{"compound": "amorphous SiO2 film surface with an areal OH density of 4.1/nm²", "system": "(cyclopentadienyl)tris(dimethylamido)hafnium adsorbed on a full inhibitor layer of butyl(dimethylamino)dimethylsilane (bound by SiMe2(nBu)(NMe2) + H* → SiC6H15* + C2H7N; 2.1 per nm²), less one molecule per cell,, 1.45 nm² cell, gas at 10 Pa", "method": "transition-state theory on ωB97M-V//r2SCAN+rVV10", "remark": "not checked against measurements; one patch of a glass that a learned potential made; the slab has a lower form; with estimated vibrations", "log10 θ_eq of the intact molecule at 250 °C, neglecting reactions": -5.7}